Calculated properties

r2SCAN+rVV10 predicts that monoclinic FePtSe4 [C2/m] has a mean Fe Bader volume of 10.5 Å^3, a mean Pt Bader volume of 17.6 Å^3 and a mean Se Bader volume of 23.3 Å^3.